Simulation summary

## TiAuZn₄ (P6/mmm)
r2SCAN results
magnitude of e²qQ/h at the Zn site: 14.4 MHz
highest zero-field quadrupole resonance frequency of the Zn nuclei: 4.31 MHz

## Pt₂CuAl (P4/mmm)
r2SCAN results
magnitude of e²qQ/h at the Al site: 1.30 MHz
highest zero-field quadrupole resonance frequency of the Al nuclei: 0.391 MHz

## K₂LiRhBr₆ (P3̄m1)
r2SCAN+rVV10 results
magnitude of e²qQ/h at the Li site: 0.020 MHz
highest zero-field quadrupole resonance frequency of the Li nuclei: 0.010 MHz
V_zz at the Rh nucleus: 0.75 ×10²¹ V/m²
EFG asymmetry parameter η at the Rh site: 0.00
V_zz at the Br nucleus: 37.1 ×10²¹ V/m²
EFG asymmetry parameter η at the Br site: 0.09

## NaHg₂O₂Cl (P6₂22)
r2SCAN results
magnitude of e²qQ/h at the O site: 8.21 MHz
highest zero-field quadrupole resonance frequency of the O nuclei: 2.34 MHz
V_zz at the Cl nucleus: -1.65 ×10²¹ V/m²
EFG asymmetry parameter η at the Cl site: 0.03
magnitude of e²qQ/h at the Cl site: 3.25 MHz
highest zero-field quadrupole resonance frequency of the Cl nuclei: 1.63 MHz